According to r²SCAN+rVV10, MgZnSe2 in P3m1 (at 300 K) has a cutoff frequency for 50% of the phonon heat transport in 100 nm grains of 65 cm⁻¹ and a cutoff frequency for 90% of the phonon heat transport in 100 nm grains of 116 cm⁻¹.
According to r²SCAN+U, NaMnSi<sub>2</sub>O<sub>6</sub> in C2/c, monoclinic (at a temperature of 300 K) has a cutoff frequency for 50% of the phonon heat transport in 100 nm grains of 110 cm⁻¹ and a cutoff frequency for 90% of the phonon heat transport in 100 nm grains of 336 cm⁻¹.